Simulation summary

| crystal | symmetry | theory | cell volume per atom [A^3/atom] |
|---|---|---|---|
| ScCsTe2 | I4/mcm | r²SCAN+rVV10 | 39.6 |